With r2SCAN, we obtain for Th5Sn3 (space group P6_3/mcm) a shear modulus (VRH average) of 37.93 GPa, a Young's modulus (Voigt–Reuss–Hill average) of 97.37 GPa, an elastic modulus C11 of 137.2 GPa, an elastic modulus C12 of 65.78 GPa, an elastic modulus C13 of 33.84 GPa and an elastic modulus C33 of 136.7 GPa.